Crystal & Space group & Case & Theory & Remark & Result \\
\hline
gaseous Hf(O)H & - & name: hydridooxohafnium & binary-encounter-Bethe (BEB) theory on G0W0 levels//ωB97X-D3(BJ) & not checked against measurements & maximum total ionisation cross section by electron impact 7.56 Å²; electron energy at the peak of the ionisation cross section 67 eV \\
zinc-blende GaP & F-43m & Re on Ga's site, in its lowest form at each charge & hybrid DFT (HSE06) & a doubtful electronic state; it may have changed its form; not checked against measurements & charge transition level ε(+1/0) relative to the VBM at +2% biaxial strain in the (001) plane, most favorable defect orientation 0.302 eV \\
the gas-phase protolysis Ta(CH3)3Cl2 + HCOOH → Ta(HCOO)(CH3)3Cl + HCl & - & - & r²SCAN-D4//ωB97X-D3(BJ) & the same calculation in ωB97M-V missed its lab check on activation energies; the saddle lies below the separated products & ΔH‡(298 K) relative to separated reactants on the singlet surface -10.5 kJ mol⁻¹ \\
AlH(CH$_3$) adsorbate on the aluminum-terminated (100) face of RuAl already covered by 14.9 additional aluminum atoms per square nanometer & - & lateral cell area: 1.07 nm² & r²SCAN+rVV10//rev-vdW-DF2 & the same calculation in rev-vdW-DF2 missed its lab check on clean surfaces; the layer is metastable & reaction energy for formation from Al(s) and CH$_4$(g) 0.05 eV; ΔΔE_ads vs. clean surface (positive = weaker binding) -0.17 eV \\
short-circuited metal-ferroelectric-metal capacitor with (001)-oriented Pca21 Hf$_{0.5}$Zr$_{0.5}$O$_2$ and TiN(110) electrodes & - & cation-ordered monodomain film of 8 cation layers, rocksalt TiN electrodes strained to the film lattice, sharp interfaces, P relative to cubic fluorite & RPBE on r²SCAN+rVV10 geometries & the same calculation in r2SCAN+rVV10 missed its lab check; includes any change in the interface's bonding & change in electron Schottky barrier height on polarization reversal (P away from minus toward the electrode) 1.32 eV \\
Ga$_2$O$_3$(s) & C2/m & etch reaction 1/2 Ga2O3(s) + 3 HCl(g) + 2 NMe3(g) → GaCl3(NMe3)2(g) + 1.5 H2O(g) & r²SCAN+rVV10 & - & overall reaction energy per atom removed -2.40 eV \\
diamond-cubic germanium & Fd$\bar{3}$m & Co$_\text{Ge}$, at the measured lattice, charge -1, spin 1, about C3v symmetry, nucleus: Ge with 4 Ge at 2.45 to 2.46 Å, 6.14 Å from the atom with the most spin, mean of 3 alike & hybrid DFT (HSE06) & sensitive to the k-mesh & spin-up minus spin-down electron count in the atom's Voronoi cell -0.001 electrons; s-orbital spin population in the atom's PAW sphere 0.001 electrons; site-projected net spin of p character (PAW sphere) -0.002 electrons \\
cubic diamond (carbon) & - & Cd$_\text{C}$, charge -1, spin 1/2, about C3v symmetry, nucleus: C with 4 C at 1.54 to 1.57 Å, 4.7 Å from the atom with the most spin, mean of 3 alike & DD-PBE0 on HSE06 geometries & - & ¹³C isotropic hyperfine parameter a$_{iso}$ 4.86 MHz; dipolar ¹³C hyperfine coupling constant T (A∥ = a$_{iso}$ + 2T) 0.45 MHz; spin-up minus spin-down electron count in the atom's Voronoi cell 0.004 electrons \\